Calculated properties

At the TASK level, near-interfacial V_O defect with one N atom added, a-HfO2 on a-SiO2, model #2 (0.3 Å into the a-HfO2 from interface 1) (remark: one site in one model; shallow levels aren't counted; the passivant doesn't stay bonded at the defect; includes a wider rearrangement of the stack; a more oxidized form may be more stable; its depth differs with its charge) shows a thermodynamically stable charge state with E_F at the valence band maximum of amorphous HfO2 of 5 e and an equilibrium charge state at E_F = E_C in a-HfO2 of -1 e.